Formula & Space group & System & Method & Remark & Result \\
\hline
Zn$_{3}$Mg$_{4}$O$_{7}$ & R3m, no. 160 & -4.5% (11$\bar{2}$0) biaxial strain, out-of-plane dimension fixed & DFT (PBEsol) & - & conduction-band effective mass 0.37 m_e \\
Sn$_{4}$Au$_{2}$PdCo & C2/m, no. 12 & - & SevenNet-l3i5 (machine-learned potential) & without LO-TO splitting & highest optical phonon frequency at Γ 176 cm-1 \\
In$_{4}$Ir & Im$\bar{3}$m, no. 229 & - & PET-OMat-S (machine-learned potential) & - & lowest zone-center optical phonon frequency (negative if imaginary) -41.41 cm-1 \\
Al$_{2}$CuAgS$_{4}$ & I$\bar{4}$2m, no. 121 & biaxially strained by +0.5% in the (001) plane & HSE06 hybrid DFT & - & conduction-band effective mass 0.25 m_e \\